Simulation summary

At the r2SCAN level, CdZn2BeS4 (space group Pmn21) shows a heat of formation of -1.0 eV/atom.

At the r2SCAN+rVV10 level, monoclinic Li<sub>31</sub>ZnO(CN<sub>2</sub>)<sub>15</sub>(OH) (space group Cm) shows a heat of formation of -0.8 eV/atom.

According to r2SCAN, rhombohedral C<sub>4</sub>Hf<sub>2</sub>ScTa (space group R-3m) has a heat of formation of -0.9 eV/atom.

At the r2SCAN level, orthorhombic Ba<sub>2</sub>GaLuSe<sub>5</sub> (space group Cmc2<sub>1</sub>) shows a heat of formation of -1.9 eV/atom.

At the r2SCAN level, hexagonal Sc<sub>3</sub>Sn<sub>3</sub>Zr<sub>2</sub> (space group P6<sub>3</sub>/mcm) shows a heat of formation of -0.7 eV/atom.

According to r2SCAN, monoclinic Cu<sub>16</sub>Nb<sub>12</sub>O<sub>48</sub>Ta<sub>3</sub>W (space group P2) has a heat of formation of -2.1 eV/atom.

According to r2SCAN+U, rhombohedral Mn<sub>2</sub>O<sub>6</sub>ScTa (space group R3) has a heat of formation of -2.9 eV/atom.

According to r2SCAN, rhombohedral Al<sub>2</sub>C<sub>2</sub>OSr<sub>2</sub> (space group R-3m) has a heat of formation of -1.0 eV/atom.